Simulation summary

ordered Ga0.5Al0.5As0.875Sb0.125 (Pm, monoclinic), -2% [001] uniaxial strain by PBE+D4 → harmonic mean of the directional hole effective masses 0.151 m_0
PbGe2SiO8 (C2, monoclinic), in the unit cell of SnGe2SiO8 by DFT-PBE (remark: doubtful) → harmonic mean of the directional hole effective masses 4.149 m_0
sulvanite-type Cu3TaS4 (P-43m) by DFT-PBE → harmonic mean of the directional hole effective masses 0.849 m_0
germanium dioxide (Pccn, orthorhombic) by DFT-r2SCAN → harmonic mean of the directional hole effective masses 2.801 m_0
27R-silicon carbide, under biaxial strain of +3% in the (0001) plane, other dimensions fixed by DFT-PBEsol → harmonic mean of the directional hole effective masses 0.516 m_0, total energy per atom referenced to zero strain 32.88 meV per atom, half-trace of the in-plane stress tensor (compression negative) 15.96 GPa; vs observed: unstrained SiC (6H, P63mc): hole mass = 1 m_e
indium aluminum phosphide In2AlP3 (P3m1, trigonal) by DFT-PBE → harmonic mean of the directional hole effective masses 0.215 m_0
ordered In0.5Ga0.5S0.25Se0.75 (P3m1, trigonal), (0001) in-plane biaxial strain of -2% by DFT-PBEsol → harmonic mean of the directional hole effective masses 0.412 m_0
ordered Si0.5Ge0.5 (C2/m, monoclinic), (100) in-plane biaxial strain of +1.5% by DFT-PBE → harmonic mean of the directional hole effective masses 0.115 m_0, total energy per atom referenced to zero strain 5.190 meV per atom, half-trace of the in-plane stress tensor (compression negative) 2.482 GPa